Computed values

Compound, Case, Method, Remark, Result
the reaction H2O* + O* → 2 OH* on Rh(111) precovered with 11.9 O per nm², 1.01 nm² cell, r²SCAN+rVV10//rev-vdW-DF2, "the same calculation in rev-vdW-DF2 missed its lab check on clean surfaces' barriers; the layer rearranges into a higher form than its reference, and a lower one may exist; the slab's lower magnetic state isn't used; the top lies below the separated reactants or products", "reaction barrier referenced to the separately adsorbed reactants 0.77 eV; transition-state energy relative to the separately adsorbed products -0.09 eV; coverage-induced shift of the transition-state energy from its clean-surface value, both relative to the gas phase 1.36 eV"
reaction Sc(CH3NCH2)(N(CH3)2)2* → Sc(N(CH3)2)2* + CH3NCH2* on Sc/Si-terminated ScSi(010) (axes c < a < b), -, harmonic transition-state theory on RPBE//rev-vdW-DF2, further bonds break past the saddle, log10(k_f/s⁻¹) at 200 °C -2.3; log10(k_f/s⁻¹) at 300 °C 0.6; log10(k_f/s⁻¹) at 400 °C 2.6; log10 of the reverse reaction rate per site in s⁻¹ at unit coverages and 300 °C 11.5
gaseous CrO2Cl, name: chlorodioxochromium, G0W0@ωB97X-D3(BJ)//ωB97X-D3(BJ), not checked against measurements, "ionisation energy of occupied level 13, counted from the highest, degenerate levels grouped 14.8 eV; ionisation energy of occupied level 14, counted from the highest, degenerate levels grouped 15.3 eV; ionisation energy of occupied level 15, counted from the highest, degenerate levels grouped 15.5 eV; ionisation energy of occupied level 16, counted from the highest, degenerate levels grouped 25.5 eV; ionisation energy of occupied level 17, counted from the highest, degenerate levels grouped 29.2 eV; ionisation energy of occupied level 18, counted from the highest, degenerate levels grouped 29.8 eV"
monoclinic hafnia, "defect pair of silicon replacing hafnium and tantalum replacing hafnium, charge +1, atom: Si with 4 O at 1.64 to 1.72 Å, part of the defect", r²SCAN, -, QTAIM atomic charge of Si in the ground state 3.16 e
a single Pt adatom on Mo(110) under 1.5% of biaxial tension, -, transition-state theory on PBEsol with r²SCAN+rVV10's prefactor, not checked against measurements, "surface-diffusion hop rate per path, lowest-barrier direction, 25 °C 150 s⁻¹; surface-diffusion hop rate per path, lowest-barrier direction, 100 °C 14000 s⁻¹; surface-diffusion hop rate per path, lowest-barrier direction, 250 °C 2.5e+06 s⁻¹; surface-diffusion hop rate per path, lowest-barrier direction, 400 °C 4.4e+07 s⁻¹"
sphalerite zinc telluride, "arsenic replacing zinc, q = +1, defect density 1×10²⁰ cm⁻³, without phonon-carrier scattering", PBEsol (partly with r²SCAN force constants) + T-matrix and Boltzmann transport, "the same calculation in r2SCAN missed its lab check on dopants that give free carriers; the defect's scattering is probably a little low; from a small supercell, whose images affect the defect strongly", lattice thermal conductivity at room temperature with a boundary scattering length of 20 nm 2.32 W m-1 K-1; lattice thermal conductivity at room temperature with a boundary scattering length of 100 nm 4.22 W m-1 K-1; lattice thermal conductivity at room temperature with a boundary scattering length of 1000 nm 6.82 W m-1 K-1
amorphous indium-gallium oxide (3:1 In:Ga), "In atom (bonded to 6 O at 2.02 to 2.38 Å), pristine structure from quench run 8", r²SCAN with semicore states, "such values missed their lab check, which had only other elements; a learned potential made the glass", ¹¹⁵In quadrupole coupling C_Q (eQV_zz/h) -332 MHz
AlF3, "recoiling Al atom, α-AlF3 structure, bonded to 6 F, 176-atom cell at 0 K, kicked about 3° off [10-10], 40° from pointing at a bonded neighbour, on a line that passes 1.1 Å from the F atom 1.4 Å ahead, one trajectory after a recoil of 81 eV", r²SCAN molecular dynamics, -, PKA kinetic energy at t = 36.15 fs 21.62 eV; PKA kinetic energy at t = 53.98 fs 0.88 eV; PKA kinetic energy at t = 80.65 fs 0.22 eV; PKA kinetic energy at t = 121.65 fs 1.38 eV; PKA kinetic energy at t = 182.99 fs 1.31 eV; PKA kinetic energy at t = 269.62 fs 0.05 eV